Calculated properties

Within EAM (force field), the (101̄1) surface plane of rhombohedral Ag₂CuAl₂ [R3̄m, no. 166] (film thickness 4.9 Å) is found to have a surface energy per unit area of 1.18 J/m².

Within PBEsol, cubic Sc₃TiN₄ [Pm3̄m, no. 221] is found to have a Hill-averaged Poisson ratio of 0.189.

Within rVV10, a sheet of MnV2S6 [C2/m] (2 layers) (remark: doubtful) is found to have a workfunction of 5.71 eV.

Ba4ZnAl [P4/mmm] was studied in HSE06, where its mean density of states in a window of roughly ±0.4 eV centred on EF equals 0.769 states/eV per atom.